First-principles data

Crystal; Space group; Theory; Result
Zr2Pt9In; P4/mmm; r²SCAN; "nearest-neighbour Zr–Pt distance 2.80 Å; nearest-neighbour Pt–Pt distance 2.82 Å; nearest-neighbour Pt–In distance 2.84 Å"
Tl2PdICl3; Amm2; r2SCAN+rVV10; "nearest-neighbour Pd–Cl distance 2.31 Å; nearest-neighbour Pd–I distance 2.59 Å; nearest-neighbour Tl–Cl distance 3.23 Å"
gamma-calcium metaphosphate; No. 9; r²SCAN; "nearest-neighbour P–O distance 1.48 Å; nearest-neighbour Ca–O distance 2.30 Å"
tetragonal CaTbMo2O8; No. 82; r2SCAN+U; "nearest-neighbour Mo–O distance 1.78 Å; nearest-neighbour Tb–O distance 2.32 Å; nearest-neighbour Ca–O distance 2.43 Å"
Y5Co2Bi; I4/mcm; r²SCAN; "nearest-neighbour Y–Co distance 2.87 Å; nearest-neighbour Y–Bi distance 3.32 Å"
monoclinic K2TlNpTe4; No. 10; r2SCAN+rVV10; "nearest-neighbour Np–Te distance 3.11 Å; nearest-neighbour Tl–Te distance 3.11 Å; nearest-neighbour K–Te distance 3.46 Å"
trigonal CaY2Ag3; No. 164; r²SCAN; "nearest-neighbour Y–Ag distance 3.08 Å; nearest-neighbour Ca–Ag distance 3.14 Å"
Ti2TaGaC2; P63/mmc; r²SCAN; "nearest-neighbour Ti–C distance 2.10 Å; nearest-neighbour Ta–C distance 2.24 Å; nearest-neighbour Ti–Ga distance 2.80 Å"
Mg5Rh4Bi; P4/mmm; r²SCAN; "nearest-neighbour Mg–Rh distance 2.64 Å; nearest-neighbour Bi–Bi distance 3.18 Å"
monoclinic RbTi5Se8; No. 12; r²SCAN; "nearest-neighbour Ti–Se distance 2.51 Å; nearest-neighbour Rb–Se distance 3.54 Å"
rhombohedral Rb3Bi3ZrS8; No. 166; r2SCAN+rVV10; "nearest-neighbour Zr–S distance 2.61 Å; nearest-neighbour Bi–S distance 2.81 Å; nearest-neighbour Rb–S distance 3.27 Å"
tetragonal NbAuBi; No. 139; r²SCAN; "nearest-neighbour Nb–Au distance 2.87 Å; nearest-neighbour Au–Bi distance 3.01 Å"
monoclinic Sr2Au2Sn; No. 15; r²SCAN; "nearest-neighbour Au–Au distance 2.79 Å; nearest-neighbour Au–Sn distance 2.86 Å; nearest-neighbour Sr–Au distance 3.23 Å"
orthorhombic SrAgAu10; No. 47; r²SCAN; "nearest-neighbour Au–Au distance 2.74 Å; nearest-neighbour Ag–Au distance 2.96 Å; nearest-neighbour Sr–Au distance 3.28 Å"
SrLaCuTeS2; Cmcm; r2SCAN+rVV10; "nearest-neighbour Cu–S distance 2.33 Å; nearest-neighbour Cu–Te distance 2.64 Å; nearest-neighbour La–S distance 2.88 Å; nearest-neighbour Sr–S distance 3.04 Å"
tetragonal Si2H2S3; No. 114; r2SCAN+rVV10; "nearest-neighbour Si–H distance 1.47 Å; nearest-neighbour Si–S distance 2.14 Å"
La2Cu3; Cmcm; r²SCAN; "nearest-neighbour Cu–Cu distance 2.48 Å; nearest-neighbour La–Cu distance 3.02 Å"
tetragonal Nb2Ge; No. 129; r²SCAN; "nearest-neighbour Nb–Ge distance 2.66 Å; nearest-neighbour Nb–Nb distance 2.66 Å"
monoclinic K2Hg2CdSe4; No. 12; r2SCAN+rVV10; "nearest-neighbour Hg–Se distance 2.61 Å; nearest-neighbour Cd–Se distance 2.79 Å; nearest-neighbour K–Se distance 3.35 Å"
hexagonal YNiBi; No. 186; r²SCAN; "nearest-neighbour Ni–Bi distance 2.73 Å; nearest-neighbour Y–Ni distance 2.81 Å"
rhombohedral Rb3K2AuP2; No. 166; r2SCAN+rVV10; "nearest-neighbour Au–P distance 2.41 Å; nearest-neighbour K–P distance 3.32 Å; nearest-neighbour Rb–Au distance 3.41 Å; nearest-neighbour Rb–K distance 3.55 Å"
triclinic C22H22N4; No. 2; r2SCAN+rVV10; "nearest-neighbour C–H distance 1.08 Å; nearest-neighbour C–N distance 1.28 Å; nearest-neighbour C–C distance 1.38 Å"
orthorhombic Pd5AgGe2; No. 71; r²SCAN; "nearest-neighbour Pd–Ge distance 2.45 Å; nearest-neighbour Pd–Ag distance 2.86 Å"
wurtzite-stannite copper cadmium tin sulfide; -; r²SCAN; "nearest-neighbour Cu–S distance 2.30 Å; nearest-neighbour Sn–S distance 2.43 Å; nearest-neighbour Cd–S distance 2.55 Å"
rhombohedral Sc3Co7B2; No. 166; r²SCAN; "nearest-neighbour Co–B distance 2.02 Å; nearest-neighbour Co–Co distance 2.43 Å; nearest-neighbour Sc–Co distance 2.82 Å; nearest-neighbour Sc–B distance 2.83 Å"
monoclinic Ca3AgAu; No. 6; r²SCAN; "nearest-neighbour Ag–Ag distance 2.80 Å; nearest-neighbour Ca–Au distance 2.86 Å; nearest-neighbour Ca–Ag distance 2.96 Å"
Sc6CP3; P21/c; r²SCAN; "nearest-neighbour Sc–C distance 2.27 Å; nearest-neighbour Sc–P distance 2.54 Å"
tetragonal MgHf2Co2Ir2Al; No. 115; r²SCAN; "nearest-neighbour Hf–Co distance 2.67 Å; nearest-neighbour Hf–Ir distance 2.67 Å; nearest-neighbour Ir–Al distance 2.67 Å; nearest-neighbour Mg–Co distance 2.72 Å"
orthorhombic Ba8RhPd3; No. 21; r²SCAN; "nearest-neighbour Ba–Rh distance 3.06 Å; nearest-neighbour Ba–Pd distance 3.16 Å"
orthorhombic Cu3Co9O16; No. 21; r2SCAN+U; "nearest-neighbour Co–O distance 1.89 Å; nearest-neighbour Cu–O distance 1.94 Å"
hexagonal Rh2Sn3; No. 194; r²SCAN; nearest-neighbour Rh–Sn distance 2.64 Å
triclinic Ni2P2Se3S3; No. 1; r2SCAN+rVV10; "nearest-neighbour P–S distance 2.04 Å; nearest-neighbour P–Se distance 2.19 Å; nearest-neighbour Ni–S distance 2.43 Å"